DFT results

Crystal; Space group; Method; Energy of formation [eV per atom]
WMo2Te6; No. 160; HSE06+D3; -0.3
Li5La2Y; No. 123; r2SCAN; 0.0